monoclinic LaYNi₂O₅ (Pm) by LDA+U -> enthalpy of mixing ΔH_mix from the P42/m end members La₂Ni₂O₅ and Y₂Ni₂O₅ 13.56 meV/atom